Computed values

1. monoclinic As12 Mo1 Sb11 Te36 in Pm: r2SCAN+rVV10 mean atomic volume 31 Å^3/atom
2. tetragonal Ag1 Ba1 Na1 O4 Si1 in I-4: r2SCAN E_form -2.4 eV atom⁻¹
3. monoclinic Bi7 I1 La7 O32 Pm1 in P2: r2SCAN E_form -2.1 eV atom⁻¹
4. hexagonal Al6 Ga1 Sb7 in P6_3: DD-r2SCANH with spin-orbit coupling calculated band gap 1.4 eV
5. monoclinic Cs1 Nb4 O10 in C2/m: r2SCAN ρ 4.21 g/cm3, energy above the convex hull of competing phases 45 meV atom⁻¹, cohesion energy 6.46 eV atom⁻¹, DOS at the Fermi level 0.16 per eV per atom
6. orthorhombic Mg10 Sb2 Te7(100) surface in Imm2: r2SCAN+rVV10 surface energy per unit area 0.5 J/m²
7. monoclinic manganese(II) thiocyanate(111) surface in C2/m: r2SCAN+rVV10 surface energy per unit area 0.2 J/m²
8. Sc3Mo8N16 in P2/m: r2SCAN net spin moment 0.0 μB/atom
9. trigonal Al1 Hf3 N5 in P-31m: r2SCAN net spin moment 0.0 μB/atom
10. monoclinic Co5 Ir2(31-1) surface in C2/m: r2SCAN surface energy per unit area 2.2 J/m²
11. trigonal Al1 Ba1 Bi1 Mn3 O7 in P31c: r2SCAN+U calculated band gap 2.4 eV
12. triclinic Ga2 Ge1 O5 in P-1: r2SCAN mean atomic volume 11 Å^3/atom
13. TlBa2NbO6 in Fm-3m, (100) surface: r2SCAN surface energy per unit area 1.0 J/m²
14. tetragonal zinc metagermanate in P4/mbm: r2SCAN+rVV10 mean atomic volume 15 Å^3/atom
15. monoclinic F12 Pd1 V2 in P2_1: r2SCAN+U+rVV10 ρ 3.90 g/cm3, energy above the convex hull of competing phases -15 meV atom⁻¹
16. BaLaNi4In4 in P2/m: PBEsol E_form -0.3 eV atom⁻¹